Calculated properties

hexagonal TaNbN2 in P-6m2, Nb_Ta^{×}, relative to the pure elements, supercell of 36 atoms by SevenNet-0 (machine-learned potential) -> defect formation enthalpy ΔHf 0.04 eV
rhombohedral GaVC2 in R3m, v_Ga^{×}, relative to the pure elements, supercell of 28 atoms by SevenNet-0 (machine-learned potential) -> defect formation enthalpy ΔHf 4.08 eV
tetragonal BN in I-4m2, V_B^{×}, in-plane strain: -2% biaxial, plane: (001), cell size: 32 atoms, μ_N at the N-rich limit by DFT (LDA) (remark: doubtful: it includes the strain energy of another functional's geometry) -> defect formation enthalpy ΔHf 5.43 eV
tetragonal In6AsSb5 in P-4m2, As_Sb^{×} (site 1 of 3), relative to the pure elements, supercell of 24 atoms by DFT (LDA) (remark: doubtful: it includes the strain energy of another functional's geometry) -> defect formation enthalpy ΔHf 0.08 eV
rutile RuO2, V_O^{×}, 24-atom simulation cell, Ru-rich chemical potentials by DFT-r2SCAN -> defect formation enthalpy ΔHf 2.22 eV
Hf2CN in P-3m1, neutral N-on-C antisite, 36-atom cell, from the pure elements by DFT-PBEsol -> defect formation enthalpy ΔHf -2.40 eV
orthorhombic InAl2P3 in Pmm2, V_Al^{×} (site 3 of 3), relative to the pure elements, supercell of 24 atoms by LAK (remark: doubtful: it includes the strain energy of another functional's geometry) -> defect formation enthalpy ΔHf 5.47 eV
MgGeFe4O8 in F-43m, neutral O vacancy (next to 1 Ge), 28-atom cell, from the pure elements by DFT-PBEsol -> defect formation enthalpy ΔHf 3.30 eV
hexagonal Sc6GaTe2 in P-62m, V_Te^{×}, relative to the pure elements, supercell of 27 atoms by PET-OMat-S (machine-learned potential) -> defect formation enthalpy ΔHf 3.92 eV
monoclinic HfZr4C2N3 in C2/m, V_Zr^{×} (site 2 of 2), relative to the pure elements, supercell of 30 atoms by PET-OMat-S (machine-learned potential) -> defect formation enthalpy ΔHf 5.59 eV
GeSi3 in P2/m, neutral Si vacancy (next to 4 Si), 32-atom cell, Si-rich by PET-OMat-S (machine-learned potential) -> defect formation enthalpy ΔHf 2.89 eV
trigonal GaAlNAs in P3m1, V_Ga^{×}, relative to the pure elements, supercell of 36 atoms by DFT-PBEsol -> defect formation enthalpy ΔHf -0.34 eV